First-principles data

compound  method  valence band offset ΔE_v (positive if lower in the substrate) [eV]  conduction band offset ΔE_c (positive if lower in the substrate) [eV]
cubic K2O(111) with a cubic CaF2(111) overlayer  r2SCAN+rVV10 with HSE06 band edges  -6.92  -0.647
cubic InP(110) with an orthorhombic TlI(010) overlayer  r2SCAN+rVV10 with HSE06 band edges  -0.471  0.397
orthorhombic PbZrO3(100) with a tetragonal SnF4(001) overlayer, lattice match 2  r2SCAN+rVV10 with HSE06 band edges  -5.13  -3.12
cubic GaAs(100) with a tetragonal BaTe3(001) overlayer  r2SCAN+rVV10 with HSE06 band edges  -0.486  -0.409
cubic Si(111) with a monoclinic BiO2(111) overlayer  r2SCAN+rVV10 with HSE06 band edges  -1.93  -0.738
orthorhombic Ba5Sb4(100) with a cubic BaS(100) overlayer, lattice match 2  r2SCAN+rVV10 with HSE06 band edges  -1.91  0.438
cubic Si(111) with a hexagonal perovskite Ba5Ta4O15(0001) overlayer  r2SCAN+rVV10 with HSE06 band edges  -1.55  1.68
rock-salt MgO(100) with a monoclinic As2Te3(100) overlayer  r2SCAN+rVV10 with HSE06 band edges  1.52  -4.51